Calculations on Li4(OH)3Cl (P21/m) with DFT-r2SCAN yield a Raman shift Δν̃ of the most intense peak of 3791 1/cm, an integrated intensity of the strongest Raman line as a percentage of the total of 33, a scattering efficiency of the strongest Raman line of 40 ×10⁻⁹ per cm per sr, a total Raman scattering efficiency S of 120 ×10⁻⁹ per cm per sr and an average ion-clamped dielectric constant of 2.25. With DFT-r2SCAN, we obtain for SnGeO4 (Cmmm) a Raman shift Δν̃ of the most intense peak of 655 1/cm, an integrated intensity of the strongest Raman line as a percentage of the total of 61, a scattering efficiency of the strongest Raman line of 54 ×10⁻⁹ per cm per sr, a total Raman scattering efficiency S of 90 ×10⁻⁹ per cm per sr and an average ion-clamped dielectric constant of 4.14. With DFT-r2SCAN, we obtain for BeZnS2 (#8) a Raman shift Δν̃ of the most intense peak of 140 1/cm, an integrated intensity of the strongest Raman line as a percentage of the total of 18, a scattering efficiency of the strongest Raman line of 47 ×10⁻⁹ per cm per sr, a total Raman scattering efficiency S of 260 ×10⁻⁹ per cm per sr and an average ion-clamped dielectric constant of 5.22. With r²SCAN+rVV10 and r²SCAN, we obtain for InYSe2 (#160) a Raman shift Δν̃ of the most intense peak of 163 1/cm, an integrated intensity of the strongest Raman line as a percentage of the total of 57, a scattering efficiency of the strongest Raman line of 2400 ×10⁻⁹ per cm per sr, a total Raman scattering efficiency S of 4200 ×10⁻⁹ per cm per sr and an average ion-clamped dielectric constant of 8.82.